Simulation summary

Compound & Symmetry & Theory & Remark & Electron effective mass [m_0] \\
\hline
Cs$_2$KRhCl$_6$ & Fm-3m & SG4 & - & 0.91 \\
LaTaN$_2$O & Fmmm & mBJ & doubtful & 0.35 \\
scandium thiophosphate & P-1 & DFT-LDA & - & 1.09 \\
MgZnGeO$_4$ & Imma & vdW-DF-C09 & - & 0.26 \\